Simulation summary

a-GeSe, reaction Ge-Se + CH3OH → Ge-OCH3 + H-Se of one molecule with one Ge-Se bond, at one 2.41 Å bond picked for a low transition state and for a low product, with the attacked Ge bonded to 1 Se and 3 Ge, and the leaving Se to 2 Ge at an angle of 113° to the bond, in the product / r2SCAN+rVV10 (remark: a learned potential made the glass; the attacked bond doesn't fully break) / Bader charge of the attacked Ge: 0.82 e / Bader charge of the leaving Se: -0.26 e / Bader charge of the molecule's O: -1.18 e / Bader charge of the transferred H: -0.01 e